DFT results

Calculations on a bilayer of ZrSSe (Se-Zr-S from the bottom) on PtSe2 with its upper layer shifted 7/12 of the cell's long diagonal from AbC CbA stacking (sites lettered from the bottom, anions in capitals, strained to a common lattice, AbC AcB is at 1/3) with r²SCAN+rVV10 (remark: not checked against measurements) yield a relative stacking energy (AbC AcB set to zero) of -4.48 meV per unit cell, a vertical distance between the nearest atomic planes of adjacent layers of 3.151 Å and an electrostatic potential difference (vacuum above minus vacuum below) of 21.2 mV.
Calculations on the PtSSe/PtS2 heterobilayer (PtSSe on top, Se-Pt-S from the bottom) with the top layer slid 1/6 of the long cell diagonal from AbC CbA stacking (lateral sites named A, B, C from below, anions in upper case, cations in lower case, layers strained to a common in-plane lattice, AbC AcB at 1/3) with r²SCAN+rVV10 (remark: not checked against measurements) yield a relative stacking energy (AbC AcB set to zero) of 67.72 meV per unit cell, a vertical distance between the nearest atomic planes of adjacent layers of 3.487 Å and an electrostatic potential difference (vacuum above minus vacuum below) of -618.5 mV.